Computed values

Formula	Symmetry	Functional	Density [g/cm³]	Energy above competing phases [meV/atom]	Cohesive energy [eV/atom]
Sr4SiTeSe	Pnma, orthorhombic	r2SCAN+rVV10	4.03	114	3.90